Simulation summary

Formula & Case & Theory & Remark & Monolayer (1L) 2D stiffness C11 [N/m] & Monolayer (1L) 2D stiffness C12 [N/m] \\
\hline
MoSSe bilayer undergoing AbA BcB → AbA CaC interlayer sliding, layers Se-Mo-S (lower) and S-Mo-Se (upper) counted from the bottom & under a vertical pressure of 2 GPa, sites lettered from the bottom, anions in capitals & LDA & not checked against measurements & 135.2 & 29.4 \\
parallel GaS homobilayer undergoing a sliding-induced stacking transition from AbbA BccB to AbbA CaaC & under a vertical pressure of 4 GPa, sites lettered from the bottom, anions in capitals & LDA & not checked against measurements & 94.0 & 22.5 \\